Simulation summary

1. trigonal silver fulminate (AgNCO) (R-3), Zn substituting for Ag, 1 in 6: DFT-r2SCAN substitution energy E$_{sub}$ 0.56 eV
2. Ba2YO3F (P4/nmm), Sr substituting for Ba (5-fold site), 1 in 8: r²SCAN-L (remark: doubtful: it includes the strain energy of another functional's geometry) substitution energy E$_{sub}$ 0.16 eV
3. delafossite AgInO2 (R-3m), Ga substituting for Ag, 1 in 7: r²SCAN+rVV10 substitution energy E$_{sub}$ -0.47 eV
4. bismuth orthosilicate (Bi$_4$Si$_3$O$_{12}$) (I$\bar{4}$3d), Ag replacing Si (Ag$_{\mathrm{Si}}$), sublattice concentration 1/6: r²SCAN+rVV10 substitution energy E$_{sub}$ 11.76 eV
5. SrRhPF (P4/nmm), In substituting for Rh, 1 in 8: r²SCAN+SOC substitution energy E$_{sub}$ 2.60 eV
6. Pb$_4$MgS$_5$ (C2/m), Au replacing Pb (Au$_{\mathrm{Pb}}$) (site 1 of 2), sublattice concentration 1/12: PET-OMAD-S (machine-learned potential) substitution energy E$_{sub}$ 1.63 eV
7. ScYSe$_2$ (P4/mmm), Cl replacing Se (Cl$_{\mathrm{Se}}$) (next to 2 Sc and 4 Y), sublattice concentration 1/16: DFT (LDA) (remark: doubtful: it includes the strain energy of another functional's geometry) substitution energy E$_{sub}$ 0.79 eV
8. Al$_3$Co$_3$Si (R$\bar{3}$m), As replacing Si (As$_{\mathrm{Si}}$), sublattice concentration 1/4: DFT-HSE06 (remark: doubtful: it includes the strain energy of another functional's geometry) substitution energy E$_{sub}$ 0.71 eV
9. AlGa$_3$As$_4$ (P3m1), N replacing As (N$_{\mathrm{As}}$) (site 6 of 8), sublattice concentration 1/24: DFT-HSE06 (remark: doubtful: it includes the strain energy of another functional's geometry) substitution energy E$_{sub}$ 1.03 eV
10. RuMoV$_6$ (P4/mmm), Mn replacing vanadium (Mn$_{\mathrm{V}}$) (site 1 of 3), sublattice concentration 1/24: DFT-HSE06 substitution energy E$_{sub}$ 0.97 eV
11. CrLaS$_3$ (Pnma), Sb replacing S (Sb$_{\mathrm{S}}$) (next to 2 Cr), sublattice concentration 1/24: PET-OMat-S (machine-learned potential) substitution energy E$_{sub}$ 2.70 eV
12. GaIn$_4$BAs$_6$ (P1), Al replacing B (Al$_{\mathrm{B}}$), sublattice concentration 1/4: r²SCAN+D3(BJ)-ATM (remark: doubtful: it includes the strain energy of another functional's geometry) substitution energy E$_{sub}$ -2.89 eV
13. V2GaC (P63/mmc), Sb substituting for Ga, 1 in 8: DFT-r2SCAN substitution energy E$_{sub}$ 0.94 eV
14. B2 RuTi (Pm$\bar{3}$m), Mo replacing Ti (Mo$_{\mathrm{Ti}}$), sublattice concentration 1/16: DFT-HSE06 (remark: doubtful) substitution energy E$_{sub}$ 2.73 eV
15. Mo3SnS6Se2 (P3m1), P substituting for S (site 2 of 6), 1 in 18: rVV10 substitution energy E$_{sub}$ 1.43 eV
16. arsenic selenide (As$_2$Se$_3$) (C2/m), Au replacing As (Au$_{\mathrm{As}}$) (6-fold site), sublattice concentration 1/12: r²SCAN+rVV10 substitution energy E$_{sub}$ 0.55 eV
17. Ga3Al2P2As3 (C2), Sn substituting for Ga (next to 3 As and 1 P), 1 in 9: SevenNet-l3i5 (machine-learned potential) substitution energy E$_{sub}$ 0.75 eV
18. ZrNb3CN3 (P3m1), P substituting for N (site 1 of 3), 1 in 12: DFT-PBEsol substitution energy E$_{sub}$ 2.99 eV
19. Cr$_{23}$C$_6$ (Fm$\bar{3}$m), Ga replacing Cr (Ga$_{\mathrm{Cr}}$) (4-fold site), sublattice concentration 1/23: DFT-r2SCAN substitution energy E$_{sub}$ 0.25 eV
20. kesterite-type ZnCu$_2$GeTe$_4$, Ta replacing Cu (Ta$_{\mathrm{Cu}}$) (site 2 of 2), sublattice concentration 1/8: DFT-PBEsol (remark: doubtful) substitution energy E$_{sub}$ 2.03 eV
21. MoN (P3m1), Bi substituting for Mo, 1 in 18: DFT-r2SCAN substitution energy E$_{sub}$ 4.96 eV
22. cubic chromium nitride, Pt replacing Cr (Pt$_{\mathrm{Cr}}$), sublattice concentration 1/16: MACE-MPA-0 (machine-learned potential) (remark: not the ground state) substitution energy E$_{sub}$ 3.46 eV
23. Ir$_6$ZrHf (P4/mmm), W replacing Zr (W$_{\mathrm{Zr}}$), sublattice concentration 1/4: DFT-PBEsol substitution energy E$_{sub}$ 1.06 eV
24. AgGa3As2Se2 (P-4m2), Ca substituting for Ag, 1 in 4: DFT (LDA) (remark: doubtful: it includes the strain energy of another functional's geometry) substitution energy E$_{sub}$ -2.75 eV
25. Ru$_2$Ge$_3$ (P$\bar{4}$c2), Fe replacing Ge (Fe$_{\mathrm{Ge}}$) (5-fold site), sublattice concentration 1/24: r²SCAN+rVV10 substitution energy E$_{sub}$ 2.15 eV
26. Ba$_2$Se$_3$S (P1), Bi replacing Se (Bi$_{\mathrm{Se}}$) (site 2 of 3), sublattice concentration 1/18: r²SCAN+D4 (remark: doubtful: it includes the strain energy of another functional's geometry) substitution energy E$_{sub}$ 1.72 eV
27. Ag$_2$PtY (I4/mmm), In replacing Ag (In$_{\mathrm{Ag}}$), sublattice concentration 1/18: BEEF-vdW (remark: doubtful: it includes the strain energy of another functional's geometry) substitution energy E$_{sub}$ 0.12 eV
28. PdPt$_2$Si$_4$ (R$\bar{3}$m), Au replacing Pt (Au$_{\mathrm{Pt}}$), sublattice concentration 1/8: DFT-PBEsol substitution energy E$_{sub}$ 1.71 eV
29. La2Au3Cu (Pmm2), Pt substituting for Au (next to 3 Au), 1 in 12: WC (remark: doubtful: it includes the strain energy of another functional's geometry) substitution energy E$_{sub}$ -0.30 eV
30. tin disulfide (SnS$_2$) (C2/m), Bi replacing S (Bi$_{\mathrm{S}}$), sublattice concentration 1/24: rVV10 substitution energy E$_{sub}$ 1.34 eV
31. La$_4$GeAs$_2$ (I$\bar{4}$2d), P replacing As (P$_{\mathrm{As}}$), sublattice concentration 1/8: DFT-r2SCAN substitution energy E$_{sub}$ 0.05 eV
32. LaYCu2O2Te2 (P4mm), I substituting for Te (site 1 of 2), 1 in 8: DFT-HSE06 (remark: doubtful: it includes the strain energy of another functional's geometry) substitution energy E$_{sub}$ 1.27 eV